Compound  Space group  System  Method  Remark  Formation energy E_f [eV]
BaFeO6Os  P312, trigonal  O(i)^0, pure-element reservoirs, 27-atom supercell  GGA-PBEsol  doubtful  1.03
Se3YZr  P-1, triclinic  v(Zr)^0, pure-element reservoirs, 30-atom supercell  HSE  doubtful: it includes the strain energy of another functional's geometry  1.34
Sr3AuIn3Ge2  P31m  neutral Ge vacancy, 27-atom cell, from the pure elements  MACE-MPA-0 (machine-learned potential)  -  0.82
InN6Sc4Y  Pm, monoclinic  v(N)^0 (next to 2 In, 3 Sc and 1 Y), pure-element reservoirs, 24-atom supercell  HSE  doubtful: it includes the strain energy of another functional's geometry  2.80
AlCu3Y2Zn4  P-4m2, tetragonal  Al(Y)^0, pure-element reservoirs, 40-atom supercell  r²SCAN  -  2.52
Pd2Sc3  R-3, rhombohedral  v(Sc)^0 (5-fold site), 30-atom cell, Sc-rich growth conditions  HSE  doubtful: it includes the strain energy of another functional's geometry  2.33
Y3PdZn3Si2  P31m  neutral Pd interstitial, 27-atom cell, from the pure elements  r²SCAN+D3(BJ)  -  1.34
SScSe  P-1, triclinic  v(Sc)^0, pure-element reservoirs, 36-atom supercell  HSE  doubtful: it includes the strain energy of another functional's geometry  8.42
BiLaO2Te  I4mm, tetragonal  Bi(La)^0, pure-element reservoirs, 25-atom supercell  HSE  -  5.82
Mo3Ta3W2  R-3m, rhombohedral  W(Mo)^0, pure-element reservoirs, 32-atom supercell  MACE-MPA-0 (machine-learned potential)  -  0.11
P2Pd5Sr2  P4/mmm, tetragonal  v(Sr)^0 (16-fold site), pure-element reservoirs, 36-atom supercell  HSE  doubtful: it includes the strain energy of another functional's geometry  3.56
Al2Se4Zn  P-42m, tetragonal  Se(i)^0, pure-element reservoirs, 56-atom supercell  r²SCAN+D4  doubtful: it includes the strain energy of another functional's geometry  2.28
Cl6InMgV  P312, trigonal  Va(Cl)^0, pure-element reservoirs, 27-atom supercell  GGA-PBEsol  -  2.31
ZrRhAl5  P4/mmm  neutral Rh-on-Zr antisite, 28-atom cell, from the pure elements  SevenNet-0 (machine-learned potential)  -  0.46
AuAg2  I4/mmm  neutral Ag vacancy, 27-atom cell, Au-rich  PET-MAD-S 1.6 (machine-learned potential)  -  0.75
AlCuTi  P-6m2, hexagonal  Cu(Al)^0, pure-element reservoirs, 36-atom supercell  r²SCAN+rVV10  -  1.11
RuCu3Al6  P3m1  neutral Cu vacancy (site 3 of 3), 30-atom cell, from the pure elements  PET-OMAD-S (machine-learned potential)  -  1.36
Al2In3NP4  Cm, monoclinic  v(In)^0 (next to 4 P), pure-element reservoirs, 30-atom supercell  GGA-PBEsol  -  3.67
Cr3Si-type PtTa3  -  v(Pt)^0, 32-atom cell, Ta-rich growth conditions  GGA-PBEsol  -  3.33
BaCuSn  P63/mmc, hexagonal  v(Sn)^0, pure-element reservoirs, 24-atom supercell  HSE  doubtful: it includes the strain energy of another functional's geometry  1.48
Fe2Pd7  Fmmm, orthorhombic  v(Pd)^0 (next to 4 Fe and 8 Pd), 27-atom cell, Fe-rich growth conditions  GGA-PBEsol  -  1.53
Al3AsSb2  P63mc, hexagonal  Sb(i)^0, pure-element reservoirs, 48-atom supercell  r²SCAN  doubtful  3.54
As2Ga7P2Sb3  Cm, monoclinic  v(Sb)^0 (site 1 of 3), pure-element reservoirs, 42-atom supercell  BLYP  doubtful: it includes the strain energy of another functional's geometry  0.57
AuCu3  P63/mmc, hexagonal  Cu(Au)^0, 24-atom cell, Au-rich growth conditions  GGA-PBEsol  -  0.41